{"formula": "H at an interstitial site in amorphous In-Ga-Zn oxide (In:Ga:Zn = 3:2:1 at. ratio)", "case": "N = 174 atoms, sample 2, EF − E_CBM = 0, with respect to ½H2", "xc": "DD-PBE0", "remark": "a learned potential made the glass; not checked against measurements", "formation energy of the most favorable site in the +1 charge state [eV]": -0.74, "defect formation energy at the lowest-energy site (q = -1, only the hydride counted for q = -1) [eV]": 0.31}
{"formula": "Si(100)-(2×1), with one OH and one H on each dimer, and every OH on the same side of the row", "case": "N atom (in C12H33HfN4; bonded to 2 C and Hf; accepting an H bond from O; one of 3 alike) of reacted Hf(NEtMe)4 (turned into C12H33HfN4 (with H from the slab, on O)), coverage 0.42 per nm²", "xc": "HSE06 ΔSCF on r2SCAN+rVV10 geometries", "remark": "its lab check passed, but had no case like this; other products may be lower", "N 1s XPS peak position on a binding-energy scale zeroed at the adsorbate-free surface's vacuum level and calibrated with one measured line [eV]": 402.08}
{"formula": "Co + Au system (two neutral atoms in free space)", "case": "state: lowest found, energy reference: free atoms", "xc": "scalar-relativistic CCSD(T)", "remark": "not checked against measurements", "E_int at R = 0.35 Å [eV]": 7592.4, "E_int at R = 0.9 Å [eV]": 262.0, "E_int at R = 1 Å [eV]": 162.3, "E_int at R = 1.1 Å [eV]": 102.8, "E_int at R = 1.2 Å [eV]": 65.69, "E_int at R = 1.3 Å [eV]": 41.99}
{"formula": "hexagonal LuPtAs", "sg": "P6_3/mmc, hexagonal", "case": "after r2SCAN structural relaxation", "xc": "HSE", "ρ₀λ product along a (constant mean free path approximation) [×10⁻¹⁶ Ω m²]": 45.1, "ρλ along the c axis at constant λ [×10⁻¹⁶ Ω m²]": 17.4, "ratio λ/⟨σ⟩ of mean free path to direction-averaged conductivity (constant λ) [×10⁻¹⁶ Ω m²]": 29.4}
{"formula": "F2 adsorbed on β-Si3N4(0001) with 6.0 OH and 6.0 NH per nm²", "case": "coverage 0.67 per nm², reacted: split into HF (with H from the surface, unbound) and F (on N), 1 F-F bond opened", "xc": "ωB97M-V//r2SCAN+rVV10", "remark": "not checked against measurements; the surface is metastable, as it has a lower form; other products may be lower", "ΔE_ads, reactive, from the gas phase (exothermic < 0) [eV]": -2.48}
{"formula": "AlCl2I(a) → AlClI(a) + Cl(a) on the Al-terminated (110) face of Al3Ta", "xc": "rev-vdW-DF2", "remark": "this method missed its lab check", "forward barrier Ea,fwd, referenced to the adsorbed reactant [eV]": 0.48, "ETS − E(gas-phase reactant) [eV]": -1.97}
{"formula": "adsorbate-free Co(0001)", "case": "surface Co atom (bonded to 9 Co, and to Si of the adsorbate; 0.1 Å below the adsorbate-free surface's top heavy atom) beside reacted Si(nPr)Cl3 (split into C3H7ClSi (on Co) and 2 × Cl (on Co)), adsorption density 1.19 nm⁻²", "xc": "PBEsol ΔSCF on r2SCAN+rVV10 geometries", "remark": "its lab check passed, but had no case like this; other products may be lower; about the mean of a spin-split line", "XPS chemical shift of Co 2p3/2 from the substrate component [eV]": 0.01}
{"formula": "amorphous InGaZnO4", "case": "Zn atom (neighbours O at 1.94, 1.95, 1.95 and 2.26 Å; nearest metal Zn at 3.15 Å; 2.22 Å from the defect) at an O vacancy (charge +2; the missing O was bonded to 2 Ga and 1 Zn; nearest metals Ga at 2.1 Å, Zn at 2.2 Å, Ga at 2.6 Å, Zn at 3.0 Å and In at 3.2 Å)", "xc": "HSE06 on r2SCAN geometries", "remark": "such values missed their lab check; a learned potential made the glass", "C_Q(⁶⁷Zn) [MHz]": 28.0, "asymmetry parameter of the nuclear quadrupole interaction": 0.05}